Simulation summary

gaseous NiH(iPr-amd), name: (N,N'-diisopropylacetamidinato)hydridonickel by ωB97M-V//ωB97X-D3(BJ) (remark: not checked against measurements; spin-contaminated) => vertical ionization energy 7.53 eV